{"formula": "monoclinic HfO2(-111) after fluorination to a coverage of 18.3 F/nm²", "case": "one impact of a neutral 50 eV Xe atom, θ_i = 0°, b = 1.14 Å from F at +1.0 Å and 1.30 Å from Hf at −0.5 Å relative to the top, T_slab = 0 K", "xc": "r²SCAN molecular dynamics", "remark": "one trajectory, not a mean", "final E_k(remaining atoms) at t = 472 fs [eV]": 11.60, "final potential energy gain after 472 fs [eV]": 17.36, "heat carried away to the surrounding material via damping during the entire 472 fs simulation [eV]": 18.85}